Calculations on an isolated platinum adatom on the (111) surface of gold subjected to 3% tensile biaxial strain with transition-state theory on r2SCAN+rVV10 (remark: not checked against measurements) yield a rate per path of hopping in the easiest direction (25 °C) of 3.6e+08 s⁻¹, a rate per path of hopping in the easiest direction (100 °C) of 2.1e+09 s⁻¹, a rate per path of hopping in the easiest direction (250 °C) of 1.6e+10 s⁻¹ and a rate per path of hopping in the easiest direction (400 °C) of 4.9e+10 s⁻¹.
With transition-state theory on r2SCAN+rVV10 with PBEsol's prefactor, we obtain for the Mo monomer on Ta(110) with a quarter of the first-layer atoms replaced by Mn (remark: not checked against measurements; the clean slab's structure differs between functionals; the added element's arrangement is assumed) a rate per path of hopping in the easiest direction (25 °C) of 5.8e-10 s⁻¹, a rate per path of hopping in the easiest direction (100 °C) of 1.4e-05 s⁻¹, a rate per path of hopping in the easiest direction (250 °C) of 1.4 s⁻¹ and a rate per path of hopping in the easiest direction (400 °C) of 850 s⁻¹.